When dissolved Cd in Al3Ni2 [P-3m1, trigonal] (chemical potentials bounded by the elemental phases or spontaneous vacancy formation, competing compounds not considered) is calculated with r²SCAN (remark: this method missed its lab check; this route is in doubt), the activation energy for Ni-vacancy-mediated diffusion at equilibrium under Ni-rich conditions, referenced to the most stable site is 6.48 eV, the equilibrium activation energy Q for diffusion via Al vacancies in the Ni-rich limit, measured from its lowest-energy site is 2.91 eV, the equilibrium activation energy Q for diffusion via Ni vacancies in the Al-rich limit, measured from its lowest-energy site is 2.75 eV and the activation energy for Al-vacancy-mediated diffusion at equilibrium under Al-rich conditions, referenced to the most stable site is 4.50 eV.
We ran optB86b-vdW on r2SCAN geometries on dissolved Na in Ni2Si [Pnma, orthorhombic] (chemical potentials bounded by the elemental phases or spontaneous vacancy formation, competing compounds not considered) (remark: the same calculation in r2SCAN missed its lab check) and found that its activation energy for Ni-vacancy-mediated diffusion at equilibrium under Ni-rich conditions, referenced to the most stable site is 3.58 eV and its equilibrium activation energy Q for diffusion via Ni vacancies in the Si-rich limit, measured from its lowest-energy site is 1.50 eV.